Calculated properties

According to HLE17, a film, in (100) orientation, of BiAlO3 (about 8 Å thick, orientation given in the ordered crystal's axes, with lanthanum in place of the outermost bismuth) has a CBM depth below vacuum of 4.8 eV.

At the DFT-LDA level, the (100) surface plane of lead(IV) oxide (PbO2) [#58] (12.5 Å thick layer) shows a CBM depth below vacuum of 7.7 eV.

According to HISS+SOC, the (010) surface of YScTe3 [P21/m] (4.2 Å film) has a CBM depth below vacuum of 4.0 eV.

According to DFT (PBEsol), an ultrathin sheet of YHBrI (remark: doubtful) has a CBM depth below vacuum of 2.6 eV.

At the DFT-LDA level, Sr2MgS3(10-10) surface [#164] (3.5 Å thick layer) shows a CBM depth below vacuum of 2.7 eV.

According to BEEF-vdW, a film, in (100) orientation, of strontium trisulfide (SrS3) (about 13 Å thick, with oxygen in place of the outermost sulfur) (remark: doubtful: the cells may differ in a second way, such as a distortion that only some of them made, so their differences needn't come from the stated change) has a CBM depth below vacuum of 3.4 eV.

At the r2SCAN meta-GGA level, LaSeO3F(010) surface [#11] (11.1 Å thick layer) (remark: doubtful: the cells may differ in a second way, such as a distortion that only some of them made, so their differences needn't come from the stated change) shows a CBM depth below vacuum of 2.3 eV.

According to HSE06 hybrid DFT, CaAuBiSe3(001) surface [#11] (9.5 Å thick layer) has a CBM depth below vacuum of 4.4 eV.